Compound & Symmetry & Method & Density [g/cm³] & Energy above competing phases [meV/atom] \\
\hline
Ni2TiSiO6 & Pna21 & r2SCAN+U & 4.72 & 10 \\